Relaxed structures from a DFT study of amorphous Co65Ti35; melt-quenched, begun with parallel moments

They can include metastable forms, forms that only their symmetry keeps from distorting, and reference structures, such as a clean host or a free molecule. Many lattices were held, and may come from another functional. Learned potentials proposed many of the starting structures, and made any amorphous part.

A cell of the glass (91 Co and 49 Ti atoms, net moment 27.2 μB), relaxed in PBEsol with its volume free:
140
Lattice="11.8911 0 0 0 11.8911 0 0 0 11.8911" pbc="T T T"
Ti 9.553 6.349 0.196
Co 7.006 11.436 0.168
Ti 5.703 7.709 0.292
Co 1.542 8.232 0.267
Co 0.785 3.141 0.476
Ti 3.203 4.212 0.531
Ti 5.179 1.519 0.598
Ti 2.332 10.59 0.582
Ti 8.571 1.606 0.661
Co 9.334 11.007 0.767
Co 6.947 5.632 0.974
Ti 5.139 10.24 1.013
Ti 11.582 10.157 1.173
Co 3.606 8.444 1.387
Co 5.457 3.89 1.483
Co 11.004 5.01 1.48
Co 11.724 7.284 1.539
Co 1.111 0.585 1.553
Co 7.824 7.525 1.609
Co 9.753 8.653 1.607
Co 10.535 2.743 1.67
Ti 8.543 4.193 1.834
Co 4.67 6.113 1.77
Co 2.197 6.467 1.834
Co 7.534 9.822 1.844
Co 2.602 2.509 2.049
Co 3.452 0.21 2.088
Co 7.037 2.276 2.206
Co 5.841 0.052 2.393
Co 10.639 0.392 2.405
Co 8.113 0.192 2.582
Ti 1.106 4.568 2.561
Co 5.794 8.38 2.664
Co 1.564 8.704 2.655
Co 9.703 6.501 2.8
Co 4.802 2.07 3.13
Ti 0.185 1.991 3.303
Ti 3.738 4.393 3.335
Ti 9.474 10.474 3.337
Ti 3.69 10.041 3.391
Ti 6.85 6.348 3.549
Ti 0.985 11.018 3.513
Ti 3.781 7.226 3.609
Ti 11.14 8.483 3.695
Co 10.845 4.298 3.798
Co 0.359 6.559 3.841
Ti 9.193 2.145 3.874
Co 8.183 8.377 3.889
Ti 6.582 10.363 4.044
Ti 6.317 3.656 4.08
Co 8.59 4.598 4.074
Ti 2.846 1.455 4.232
Co 6.773 1.246 4.289
Co 4.714 0.017 4.487
Co 1.508 3.479 4.664
Co 2.398 5.753 5.08
Co 5.706 8.136 5.064
Ti 1.759 8.418 5.083
Co 4.902 5.636 5.197
Ti 9.576 6.595 5.214
Co 8.474 11.834 5.192
Ti 10.823 0.163 5.391
Co 2.548 10.946 5.426
Co 1.099 0.95 5.614
Co 11.37 2.663 5.639
Co 3.667 3.616 5.6
Co 9.853 9.709 5.558
Co 5.112 1.967 5.716
Ti -0.001 5.076 5.766
Co 7.304 5.107 5.82
Co 0.347 10.194 5.798
Co 4.569 9.978 5.909
Co 7.522 9.734 6.117
Co 9.58 4.116 6.152
Co 3.721 7.603 6.157
Co 11.527 7.923 6.15
Ti 7.632 2.568 6.343
Co 7.534 7.448 6.252
Ti 6.344 11.736 6.538
Co 9.675 1.572 6.807
Co 5.679 3.918 6.896
Ti 3.542 0.63 6.973
Ti 1.713 3.295 7.226
Co 3.531 5.318 7.171
Ti 5.741 6.425 7.392
Ti 9.358 8.419 7.423
Co 9.012 11.212 7.389
Ti 1.477 6.667 7.457
Co 1.407 11.54 7.548
Co 0.024 1.526 7.669
Co 10.761 6.118 7.653
Ti 8.493 5.664 7.808
Ti 5.499 9.033 7.792
Ti 2.46 9.494 7.771
Co 5.842 1.653 7.94
Ti 11.335 10.383 8.082
Co 3.888 3.155 8.242
Ti 10.49 3.534 8.332
Co 3.498 7.48 8.424
Co 8.096 1.217 8.483
Co 4.73 10.987 8.495
Co 11.635 8.086 8.645
Co 2.103 1.529 8.82
Co 0.879 4.822 8.86
Co 7.352 8.141 8.869
Co 10.304 0.684 9.007
Co 5.329 4.899 9.05
Ti 7.07 3.412 9.177
Ti 7.065 11.066 9.258
Co 9.312 9.715 9.395
Ti 4.4 1.294 9.638
Co 2.719 11.231 9.647
Ti 3.159 5.41 9.665
Co 9.407 7.263 9.692
Co 0.589 0.121 9.836
Co 0.153 2.555 9.925
Co 5.229 7.247 9.87
Co 1.533 7.311 9.914
Co 8.98 4.744 10.045
Co 11.092 5.782 9.993
Co 2.327 3.367 10.246
Co 1.058 9.711 10.18
Co 9.11 2.375 10.285
Ti 7.241 6.159 10.384
Co 6.764 1.397 10.542
Ti 3.53 8.974 10.462
Co 5.994 9.409 10.527
Co 8.833 11.883 10.585
Co 4.787 3.202 10.798
Co 10.855 10.657 10.818
Ti 11.185 8.256 11.021
Co 4.676 11.379 10.98
Co 10.589 3.801 11.409
Co 5.231 5.325 11.407
Ti 8.255 9.095 11.404
Ti 2.284 1.409 11.506
Co 7.201 3.617 11.6
Ti 0.839 5.627 11.607
Co 3.318 6.723 11.649
Ti 11.153 1.045 11.733

A cell of the glass (91 Co and 49 Ti atoms, net moment 25.4 μB), relaxed in PBEsol with its volume free:
140
Lattice="11.8962 0 0 0 11.8962 0 0 0 11.8962" pbc="T T T"
Co 5.187 2.784 0.101
Co 10.686 0.41 0.331
Ti 4.721 6.222 0.499
Ti 3.351 1.137 0.6
Co 4.809 10.563 0.624
Co 5.965 0.72 0.941
Co 7.674 3.061 0.856
Co 8.937 10.486 0.876
Co 3.532 4.195 0.997
Co 11.493 4.871 0.987
Co 2.423 7.486 0.989
Co 8.368 8.231 1.085
Co 8.406 0.808 1.153
Ti 7.653 5.846 1.345
Ti 10.406 2.601 1.395
Ti 0.984 9.444 1.462
Co 2.551 11.222 1.571
Ti 1.421 2.915 1.679
Co 5.748 4.29 1.749
Co 5.166 8.252 1.727
Co 10.579 8.859 1.67
Co 0.625 0.627 1.879
Ti 6.686 10.431 1.946
Co 1.774 5.247 2.169
Co 4.078 2.443 2.351
Ti 0.023 6.796 2.414
Ti 10.571 11.425 2.583
Ti 6.445 2.113 2.721
Co 9.769 4.962 2.686
Ti 3.679 9.717 2.79
Co 9.51 7.167 2.937
Ti 3.474 6.884 3.004
Co 4.908 11.862 3.014
Co 7.696 4.114 3.12
Co 5.854 6.192 3.138
Co 8.788 9.636 3.069
Co 9.148 2.286 3.172
Co 11.798 4.134 3.254
Co 3.871 4.618 3.334
Ti 7.219 7.944 3.266
Ti 2.724 0.701 3.606
Co 1.593 8.286 3.614
Co 1.135 10.723 3.603
Ti 8.085 0.156 3.691
Co 2.173 3.238 3.871
Ti 0.015 1.673 3.964
Ti 11.089 9.033 4.063
Co 4.921 8.352 4.238
Co 4.296 2.462 4.616
Ti 5.785 4.282 4.604
Ti 1.586 5.58 4.573
Co 8.218 5.67 4.709
Co 6.167 1.104 4.875
Ti 6.125 10.275 4.874
Co 10.209 3.499 5.019
Co 9.7 1.06 5.135
Co 8.976 8.112 5.062
Co 3.52 10.315 5.101
Ti 10.547 5.946 5.222
Co 9.059 10.555 5.211
Co 11.285 11.262 5.165
Co 4.463 6.235 5.303
Ti 7.912 2.931 5.353
Co 6.61 7.221 5.418
Co 0.539 3.715 5.538
Co 1.043 9.566 5.629
Co 0.344 7.401 5.656
Ti 2.82 7.829 5.713
Co 1.602 11.814 5.676
Co 2.27 2.054 5.832
Ti 4.2 0.52 6.263
Ti 3.535 4.276 6.309
Ti 7.486 0.34 6.623
Co 6.445 5.195 6.648
Ti 11.678 1.499 6.738
Co 5.488 2.572 6.741
Co 7.683 9.363 6.702
Co 8.869 4.629 6.945
Ti 10.445 9.077 6.893
Co 1.207 5.598 6.978
Ti 8.311 6.979 7.11
Ti 5.379 8.271 7.108
Co 9.487 2.324 7.166
Co 5.469 10.643 7.178
Co 9.859 11.743 7.223
Ti 2.735 10.185 7.286
Co 0.16 10.869 7.373
Co 1.512 3.289 7.527
Co 10.907 6.709 7.64
Co 3.587 6.715 7.709
Ti 11.132 4.243 7.805
Co 1.707 0.802 7.884
Ti 7.165 3.067 8.169
Ti 1.241 7.737 8.208
Co 5.035 4.618 8.346
Ti 3.543 2.124 8.526
Co 5.982 0.681 8.552
Co 3.757 11.584 8.749
Co 7.478 5.53 8.843
Ti 7.968 10.596 8.764
Co 8.686 1.155 8.88
Ti 2.597 4.912 8.928
Co 9.284 8.12 8.854
Co 6.987 8.273 9.049
Co 3.338 8.794 9.103
Co 10.397 10.278 9.1
Co 9.087 3.601 9.337
Ti 0.983 10.478 9.383
Co 9.758 5.876 9.548
Ti 11.177 0.936 9.623
Co 1.015 2.926 9.593
Co 0.367 5.846 9.568
Ti 5.171 6.812 9.585
Ti 5.385 10.02 9.621
Co 5.306 2.77 9.724
Co 11.352 8.055 9.747
Co 2.091 0.821 10.164
Co 2.699 6.821 10.389
Co 4.848 0.535 10.716
Ti 7.158 1.447 10.724
Ti 11.128 3.928 10.688
Co 4.263 4.711 10.687
Co 8.64 9.246 10.743
Co 9.109 11.637 10.732
Ti 6.72 4.451 10.829
Co 7.786 6.717 10.845
Co 1.61 8.806 10.855
Co 2.885 2.866 10.984
Co 9.407 2.137 11.121
Ti 3.108 10.616 11.064
Co 4.069 8.424 11.432
Ti 10.941 9.857 11.394
Co 6.939 10.994 11.354
Ti 1.722 4.999 11.59
Co 0.597 1.865 11.665
Co 9.144 4.599 11.739
Ti 6.476 8.552 11.655
Co 0.88 11.387 11.682
Ti 10.053 6.837 11.839
Co 0.387 7.125 11.755

A cell of the glass (91 Co and 49 Ti atoms, net moment 22.7 μB), relaxed in PBEsol with its volume free:
140
Lattice="11.8776 0 0 0 11.8776 0 0 0 11.8776" pbc="T T T"
Co 5.18 2.782 0.107
Co 10.672 0.411 0.329
Ti 4.72 6.217 0.494
Ti 3.344 1.134 0.604
Co 4.802 10.548 0.624
Co 5.958 0.721 0.942
Co 7.663 3.055 0.86
Co 8.929 10.474 0.877
Co 3.531 4.196 0.998
Co 11.481 4.858 0.984
Co 2.42 7.467 0.982
Co 8.393 0.808 1.148
Co 8.344 8.219 1.085
Ti 10.383 2.609 1.398
Ti 7.647 5.837 1.353
Ti 0.978 9.424 1.457
Co 2.545 11.201 1.57
Ti 1.416 2.913 1.681
Co 5.172 8.239 1.725
Co 10.557 8.842 1.667
Co 5.742 4.288 1.751
Co 0.622 0.627 1.876
Ti 6.679 10.408 1.94
Co 1.769 5.24 2.167
Co 4.069 2.443 2.349
Ti 0.014 6.778 2.41
Ti 10.559 11.406 2.578
Ti 6.432 2.113 2.724
Co 9.756 4.96 2.678
Ti 3.674 9.697 2.781
Co 9.492 7.163 2.943
Ti 3.466 6.871 2.994
Co 4.9 11.84 3.008
Co 7.692 4.103 3.12
Co 5.841 6.188 3.133
Co 8.774 9.625 3.061
Co 9.131 2.276 3.169
Co 11.771 4.125 3.24
Co 3.865 4.611 3.335
Ti 7.216 7.932 3.275
Ti 2.717 0.7 3.598
Co 1.588 8.27 3.605
Co 1.134 10.705 3.597
Ti 8.072 0.153 3.686
Co 2.17 3.232 3.866
Ti 0.011 1.678 3.952
Ti 11.067 9.011 4.056
Co 4.915 8.339 4.232
Co 4.287 2.456 4.612
Ti 5.782 4.276 4.591
Ti 1.581 5.569 4.566
Co 8.211 5.666 4.694
Co 6.151 1.093 4.868
Ti 6.114 10.26 4.864
Co 10.182 3.492 5.009
Co 9.683 1.055 5.129
Co 8.957 8.102 5.062
Co 3.51 10.299 5.09
Ti 10.527 5.93 5.197
Co 9.043 10.539 5.209
Co 11.269 11.242 5.154
Ti 7.896 2.924 5.341
Co 4.453 6.223 5.293
Co 6.599 7.208 5.41
Co 0.524 3.709 5.527
Co 0.341 7.389 5.649
Co 1.04 9.55 5.62
Ti 2.815 7.819 5.699
Co 1.601 11.792 5.668
Co 2.257 2.051 5.819
Ti 4.186 0.525 6.257
Ti 3.529 4.267 6.296
Ti 7.475 0.336 6.612
Co 6.435 5.187 6.639
Ti 11.659 1.499 6.725
Co 5.485 2.567 6.724
Co 7.665 9.344 6.693
Co 8.855 4.621 6.93
Ti 10.428 9.066 6.883
Co 1.203 5.588 6.968
Ti 8.306 6.967 7.098
Ti 5.37 8.259 7.095
Co 9.471 2.319 7.158
Co 5.458 10.63 7.163
Co 9.848 11.732 7.217
Ti 2.735 10.165 7.276
Co 0.164 10.856 7.362
Co 1.507 3.286 7.512
Co 10.893 6.698 7.629
Co 3.58 6.708 7.696
Ti 11.113 4.235 7.792
Co 1.705 0.805 7.873
Ti 7.151 3.061 8.157
Ti 1.241 7.724 8.193
Co 5.021 4.601 8.328
Co 5.973 0.681 8.541
Ti 3.539 2.13 8.513
Ti 7.958 10.574 8.75
Co 3.748 11.574 8.735
Co 7.467 5.519 8.828
Co 9.271 8.108 8.842
Co 8.668 1.155 8.868
Ti 2.594 4.906 8.911
Co 6.978 8.256 9.034
Co 3.335 8.78 9.092
Co 10.385 10.261 9.086
Co 9.072 3.597 9.324
Ti 0.982 10.462 9.366
Co 9.742 5.867 9.535
Ti 11.166 0.938 9.608
Co 1.019 2.926 9.579
Co 0.367 5.834 9.554
Ti 5.167 6.796 9.564
Ti 5.375 10.009 9.597
Co 5.301 2.764 9.717
Co 11.335 8.039 9.733
Co 2.09 0.823 10.147
Co 2.701 6.811 10.367
Co 4.842 0.532 10.7
Ti 7.147 1.444 10.711
Ti 11.113 3.924 10.673
Co 4.26 4.703 10.67
Co 8.631 9.231 10.73
Co 9.096 11.621 10.712
Ti 6.72 4.445 10.814
Co 7.775 6.706 10.831
Co 1.606 8.789 10.839
Co 2.883 2.862 10.974
Ti 3.099 10.599 11.048
Co 9.395 2.134 11.101
Co 6.929 10.977 11.336
Co 4.063 8.412 11.416
Ti 10.926 9.841 11.373
Co 0.597 1.867 11.646
Ti 1.723 4.996 11.571
Ti 6.467 8.54 11.626
Co 9.135 4.593 11.733
Co 0.385 7.108 11.734
Co 0.881 11.371 11.661
Ti 10.034 6.824 11.833

A cell of the glass (91 Co and 49 Ti atoms, net moment 21.7 μB), relaxed in PBEsol with its volume free:
140
Lattice="11.8908 0 0 0 11.8908 0 0 0 11.8908" pbc="T T T"
Co 5.187 2.785 0.109
Co 10.684 0.413 0.329
Ti 4.729 6.224 0.494
Ti 3.348 1.135 0.605
Co 4.808 10.56 0.624
Co 5.965 0.723 0.944
Co 7.671 3.059 0.862
Co 8.94 10.486 0.878
Co 3.535 4.203 1
Co 11.494 4.862 0.984
Co 2.422 7.473 0.982
Co 8.403 0.809 1.149
Co 8.35 8.229 1.088
Ti 10.394 2.612 1.399
Ti 7.655 5.844 1.357
Ti 0.979 9.433 1.459
Co 2.548 11.212 1.571
Ti 1.418 2.916 1.682
Co 5.183 8.249 1.727
Co 10.568 8.852 1.668
Co 5.75 4.293 1.754
Co 0.623 0.628 1.878
Ti 6.687 10.419 1.942
Co 1.77 5.245 2.17
Co 4.072 2.446 2.352
Ti 0.013 6.785 2.413
Ti 10.571 11.419 2.581
Ti 6.438 2.114 2.728
Co 9.768 4.968 2.678
Ti 3.678 9.706 2.782
Co 9.503 7.171 2.946
Ti 3.47 6.878 2.996
Co 4.904 11.852 3.01
Co 7.701 4.106 3.126
Co 5.846 6.196 3.137
Co 8.784 9.636 3.065
Co 9.14 2.276 3.172
Co 11.784 4.129 3.245
Co 3.868 4.616 3.34
Ti 7.225 7.941 3.282
Ti 2.72 0.7 3.602
Co 1.589 8.278 3.608
Co 1.135 10.716 3.601
Ti 8.081 0.152 3.689
Co 2.171 3.236 3.87
Ti 0.009 1.68 3.956
Ti 11.079 9.02 4.06
Co 4.92 8.348 4.237
Co 4.292 2.46 4.617
Ti 5.79 4.283 4.596
Ti 1.582 5.576 4.572
Co 8.221 5.673 4.698
Co 6.156 1.092 4.873
Ti 6.12 10.272 4.868
Co 10.191 3.495 5.013
Co 9.694 1.055 5.135
Co 8.968 8.112 5.071
Co 3.514 10.31 5.094
Ti 10.538 5.935 5.202
Co 9.053 10.551 5.216
Co 11.281 11.254 5.159
Ti 7.904 2.927 5.349
Co 4.457 6.23 5.299
Co 6.606 7.214 5.417
Co 0.522 3.714 5.532
Co 1.041 9.559 5.626
Co 0.34 7.396 5.655
Ti 2.818 7.828 5.704
Co 1.602 11.804 5.674
Co 2.258 2.054 5.824
Ti 4.188 0.527 6.264
Ti 3.533 4.271 6.302
Ti 7.484 0.336 6.62
Co 6.441 5.192 6.646
Ti 11.672 1.501 6.732
Co 5.492 2.57 6.729
Co 7.672 9.354 6.701
Co 8.864 4.626 6.937
Ti 10.44 9.077 6.891
Co 1.204 5.594 6.975
Ti 8.316 6.973 7.106
Ti 5.375 8.269 7.102
Co 9.482 2.322 7.166
Co 5.463 10.643 7.17
Co 9.86 11.746 7.227
Ti 2.739 10.176 7.284
Co 0.165 10.868 7.37
Co 1.508 3.291 7.52
Co 10.905 6.706 7.637
Co 3.585 6.716 7.703
Ti 11.123 4.24 7.801
Co 1.707 0.807 7.881
Ti 7.159 3.065 8.167
Ti 1.242 7.733 8.202
Co 5.025 4.605 8.337
Ti 3.544 2.135 8.523
Co 5.98 0.683 8.55
Co 3.751 11.589 8.745
Co 7.476 5.525 8.837
Ti 7.968 10.585 8.76
Co 8.676 1.156 8.878
Ti 2.598 4.912 8.921
Co 9.281 8.116 8.851
Co 6.986 8.264 9.044
Co 3.339 8.79 9.103
Co 10.398 10.272 9.096
Co 9.082 3.602 9.334
Ti 0.984 10.474 9.376
Co 9.753 5.874 9.547
Ti 11.179 0.94 9.618
Co 1.022 2.931 9.59
Co 0.368 5.839 9.564
Ti 5.175 6.802 9.572
Ti 5.381 10.021 9.606
Co 5.308 2.767 9.73
Co 11.348 8.047 9.744
Co 2.093 0.825 10.159
Co 2.705 6.818 10.378
Co 4.848 0.532 10.713
Ti 7.155 1.446 10.723
Ti 11.126 3.929 10.684
Co 4.266 4.709 10.682
Co 8.642 9.242 10.743
Co 9.107 11.634 10.723
Ti 6.73 4.449 10.827
Co 7.784 6.713 10.844
Co 1.608 8.799 10.851
Co 2.887 2.866 10.988
Co 9.406 2.137 11.114
Ti 3.102 10.611 11.061
Co 6.937 10.989 11.348
Co 4.068 8.422 11.429
Ti 10.939 9.852 11.385
Ti 1.726 5.002 11.584
Ti 6.473 8.55 11.635
Co 0.598 1.87 11.66
Co 9.146 4.599 11.748
Co 0.384 7.114 11.746
Co 0.881 11.384 11.673
Ti 10.044 6.833 11.848

A cell of the glass (91 Co and 49 Ti atoms, net moment 25.9 μB), relaxed in PBEsol with its volume free:
140
Lattice="11.8905 0 0 0 11.8905 0 0 0 11.8905" pbc="T T T"
Co 1.497 0.208 0.088
Ti 7.35 1.381 0.098
Co 9.15 8.155 0.121
Ti 9.962 2.695 0.298
Co 8.963 10.846 0.324
Co 1.12 6.312 0.416
Co 2.025 4.132 0.746
Co 3.508 6.077 0.771
Co 0.684 2.331 0.866
Co 3.112 1.867 1.042
Co 5.404 2.801 1.018
Co 5.185 0.575 1.082
Ti 11.088 0.231 1.177
Ti 10.64 6.472 1.184
Co 5.704 5.135 1.27
Ti 7.734 6.307 1.258
Ti 2.641 8.293 1.337
Co 5.144 10.095 1.402
Co 0.83 10.219 1.39
Co 7.655 3.532 1.52
Co 5.476 7.763 1.517
Ti 10.532 9.411 1.632
Co 8.876 1.089 1.742
Co 11.721 4.356 1.739
Ti 7.732 9.06 1.845
Ti 3.054 11.206 1.974
Co 7.087 11.367 2.029
Co 3.747 4.063 2.102
Co 0.399 7.881 2.404
Co 1.303 0.714 2.516
Co 11.122 2.173 2.689
Ti 9.535 4.071 2.825
Co 9.206 10.822 2.903
Ti 1.538 5.739 2.955
Co 9.143 7.333 3.034
Ti 6.815 1.69 3.08
Ti 4.488 6.241 3.091
Co 3.885 9.159 3.07
Ti 1.706 2.963 3.21
Co 5.773 3.708 3.236
Ti 4.044 1.738 3.309
Co 7.378 5.238 3.255
Co 5.084 11.594 3.271
Co 6.073 9.438 3.455
Co 11.005 6.058 3.574
Ti 1.352 9.831 3.726
Co 11.482 11.428 3.688
Co 2.504 7.627 3.836
Co 10.692 9.135 3.919
Ti 9.46 1.166 3.975
Ti 6.872 7.356 4.036
Co 11.764 3.962 4.198
Co 3.815 3.977 4.451
Co 8.376 9.073 4.537
Co 2.492 0.205 4.554
Co 0.346 1.54 4.732
Co 7.839 3.393 4.67
Ti 7.124 11.235 4.67
Co 0.345 7.653 4.818
Co 4.658 7.899 4.972
Co 5.822 5.348 5.182
Ti 8.803 5.528 5.175
Ti 4.099 10.31 5.165
Co 9.682 10.838 5.196
Co 10.11 2.948 5.314
Co 4.94 0.734 5.426
Co 3.308 5.986 5.415
Co 1.79 4.265 5.532
Co 10.005 7.547 5.456
Ti 5.802 2.909 5.743
Co 2.839 2.158 5.813
Co 7.901 1.279 5.904
Co 6.373 9.338 5.866
Ti 11.57 5.537 5.979
Ti 2.185 7.954 6.147
Ti 11.638 9.782 6.169
Co 7.418 7.201 6.367
Ti 10.421 0.635 6.461
Co 1.002 0.277 6.602
Ti 0.358 2.882 6.816
Co 3.933 4.253 6.863
Co 8.215 10.711 6.912
Co 7.279 4.835 7.025
Co 3.35 11.845 7.003
Ti 4.926 6.732 7.072
Co 1.889 10.066 7.149
Co 4.391 9.27 7.215
Ti 9.097 3.225 7.394
Ti 5.943 11.553 7.395
Co 9.412 6.162 7.455
Co 11.714 7.285 7.464
Ti 9.319 8.623 7.476
Co 4.511 1.999 7.561
Co 6.811 2.134 7.916
Ti 1.893 5.256 7.927
Co 6.722 8.96 8.021
Co 2.202 1.721 8.127
Co 8.671 0.773 8.225
Co 2.597 7.633 8.312
Co 11.303 1.375 8.443
Co 11.147 4.932 8.415
Co 10.652 10.868 8.372
Ti 5.847 4.17 8.668
Ti 7.276 6.761 8.73
Ti 0.357 9.032 8.937
Co 3.468 3.445 9.103
Ti 3.235 9.882 9.149
Co 4.073 0.409 9.206
Co 0.769 3.259 9.181
Co 4.061 5.734 9.157
Co 4.915 7.995 9.244
Co 8.783 4.804 9.325
Ti 8.118 10.399 9.279
Ti 1.195 11.815 9.305
Co 5.508 10.289 9.509
Co 6.729 0.491 9.693
Co 10.282 3.055 9.695
Co 0.591 6.632 9.72
Ti 10.159 6.868 9.826
Co 8.016 2.513 9.898
Co 9.912 9.286 10.233
Ti 9.726 0.451 10.34
Ti 5.152 2.1 10.446
Co 2.259 4.968 10.51
Ti 2.708 7.393 10.588
Co 6.913 8.539 10.553
Co 11.758 1.503 10.769
Ti 2.255 2.365 10.792
Co 7.944 6.443 10.894
Ti 11.806 4.555 11.018
Co 11.546 10.741 11.048
Ti 5.429 6.553 11.134
Co 4.365 4.23 11.249
Co 1.986 9.888 11.192
Ti 7.087 4.134 11.266
Ti 3.789 11.568 11.305
Co 4.497 8.979 11.381
Ti 0.183 8.354 11.592
Ti 6.594 10.643 11.576
Co 9.485 4.865 11.828
